r2SCAN run on oxygen impurity at the CSL Σ5 (210)[001] symmetric tilt boundary in fcc aluminum, one solute per 0.89 nm² of boundary area (remark: not checked against measurements) finished: E_seg^FS (interstitial site in bulk Al → most stable site on either fracture surface, negative = bound) = -0.54 eV